r²SCAN+rVV10, against HSE06's band edges gives the Hᵢ defect in Sn₃O₂Br₂ (No. 63) a defect's donor level, below the conduction-band bottom of 1.01 eV, a defect's acceptor level, above the valence-band top of 1.32 eV, a defect's deepest level, from the nearer band edge of 1.01 eV and a formation energy of interstitial H⁺ at the valence-band top of 0.29 eV.
r²SCAN predicts that RaSi₅PN₉ (No. 31) has a volume of 12 Å³/atom.
r²SCAN gives Zr₅Si₂B₄N₂ (No. 164) (no spin) a density of 6.00 g/cm³, a cohesive energy of 6.66 eV/atom and a states at Fermi level of 0.153 per eV per atom.
HSE06, as a correction to r²SCAN predicts that a (110)-oriented surface of Al₂HfO₅ (No. 63) (against: GaAs) (remark: a learned potential puts a cut that couldn't be used 0.23 J/m² lower; the crystal distorts in a learned potential) has an ionisation energy by HSE06 of 7.36 eV and an electron affinity by HSE06 of 0.54 eV.